DFT results

Task: estimate the r²SCAN result for silicon solute at the Σ3[1-10](111) symmetrical tilt grain boundary in body-centered cubic tungsten (W-site substitution, d = 2.0 Å from the GB plane, GB area per solute 0.70 nm²) (remark: this method missed its lab check).
Answer: segregation energy ΔE_seg from a bulk W substitutional site (negative if bound) -0.54 eV